Simulation summary

Ni2Se [Cmcm] by r²SCAN+rVV10 => elastic constant (C44) 20.1 GPa, elastic constant (C55) 65.6 GPa, elastic constant (C66) 22.1 GPa
KAmMo2O8 [C2/c] by r2SCAN => energy above hull 12 meV/atom, cohesive energy 5.58 eV/atom, density 6.05 g/cm³, formation energy with spin-orbit coupling -2.501 eV/atom
CoSc2IrO8 [No. 65] by r²SCAN+U => elastic constant (C44) 40.7 GPa, elastic constant (C55) 116 GPa, elastic constant (C66) 25.2 GPa
VO(HPO4)·2H2O [P21/c] by r²SCAN+U+rVV10 => electron mass (along b) 1.3 m_e